| Crystal | Symmetry | Theory | Result |
|---|---|---|---|
| BaSrIr2Rh4In8 | P2/m, No. 10 | mBEEF | average DOS within approximately ±0.4 eV of the Fermi level 0.511 states/eV per atom |
| PtRhNiAl3 | Pmmm, No. 47 | PBEsol | average DOS within approximately ±0.4 eV of the Fermi level 0.386 states/eV per atom; configurational energy (I4/mmm ordering taken as zero) 3.216 meV per atom |